DFT results

Calculations on MgNSnY₂ (P4/mmm) with r²SCAN yield an absorptive part ε_2 of the interband dielectric function averaged from 800 to 2500 nm of 11.
With r²SCAN, we obtain for CuGa₃Zr₂ (Fmmm) an absorptive part ε_2 of the interband dielectric function averaged from 800 to 2500 nm of 26.
Calculations on PdPt3Zn (P21/m) with r²SCAN yield an absorptive part ε_2 of the interband dielectric function averaged from 800 to 2500 nm of 60.
With r²SCAN, we obtain for MoNb₄Ru₃ (Pmmm) an absorptive part ε_2 of the interband dielectric function averaged from 800 to 2500 nm of 46.
Calculations on Hf4ZnN2 (Cmcm) with r²SCAN yield an absorptive part ε_2 of the interband dielectric function averaged from 800 to 2500 nm of 24.
Calculations on PSiSn (Cmcm) with r²SCAN+rVV10 yield an absorptive part ε_2 of the interband dielectric function averaged from 800 to 2500 nm of 8.8.
Calculations on Au₅CuMg₂ (Pbam) with r²SCAN yield an absorptive part ε_2 of the interband dielectric function averaged from 800 to 2500 nm of 29.
With r²SCAN, we obtain for Al₃La₂Si₂ (C2/m) an absorptive part ε_2 of the interband dielectric function averaged from 800 to 2500 nm of 38.